DFT results

| Formula | Case | Theory | Remark | Vertical 0-to--1 level measured from the valence band maximum of 4H-SiC [eV] | Reorganisation energy released in charge state -1 after vertical charge transition from 0 [eV] | Vertical -1-to-0 level measured from the valence band maximum of 4H-SiC [eV] | Reorganisation energy released in charge state 0 after vertical charge transition from -1 [eV] | Mass-weighted structural difference between the equilibrium geometries in charge states 0 and -1 [amu^½ Å] |
|---|---|---|---|---|---|---|---|---|
| vacancy on the Si sublattice near the nitrided SiO2/4H-SiC interface on the polar faces | 6.4 Å into the 4H-SiC from interface 2, the C face, (000-1), of 4H-SiC against nitrided SiO2, at a site bonded to 4 C | DFT-HSE06 | one site in one model; the defect moves or rebonds away from this site; this method missed its lab check; includes rebonding | 2.94 | 0.90 | 1.04 | 0.99 | 9.4 |